DFT results

| Crystal | Space group | Theory | Remark | Formation energy per atom [eV per atom] |
|---|---|---|---|---|
| GaScAl2N4 | I-4m2 | BLYP | doubtful: it includes the strain energy of another functional's geometry | -1.15 |
| Hg1 Se1 Sn1 Te1 | No. 156 | rVV10 | - | -0.11 |
| TaTcIrIn | P42/mmc | GGA-PBEsol | - | -0.21 |
| CGe8Si3 | P3m1 | WC | doubtful: it includes the strain energy of another functional's geometry | 0.26 |
| Mo3 Nb1 | No. 71 | GGA-PBEsol | - | -0.09 |
| Co1 Lu1 | No. 166 | r²SCAN | - | 0.27 |
| Pt2 S3 Se3 Ti1 | No. 8 | SOGGA | doubtful: it includes the strain energy of another functional's geometry | -0.63 |
| In1 La4 Pd5 | No. 123 | HSE | - | -0.83 |
| Ca3CdNb2O9 | P-3m1 | r²SCAN | - | -2.79 |
| Fe2 Sn2 Y1 | No. 139 | GGA-PBEsol | - | -0.17 |
| RuGe2 | P4/mmm | OFR2 | - | -0.14 |
| Co1 Fe1 In1 | No. 107 | r²SCAN | - | 0.08 |
| S6 Se2 Sn3 W1 | No. 6 | rev-vdW-DF2 | - | -0.46 |
| SnGe12C3 | Pm | vdW-DF-cx | doubtful: it includes the strain energy of another functional's geometry | 0.44 |
| WTa2VC3 | R3m | AM05 | doubtful: it includes the strain energy of another functional's geometry | -0.44 |
| NbMo3SSe7 | Pm | vdW-DF2 | - | -0.66 |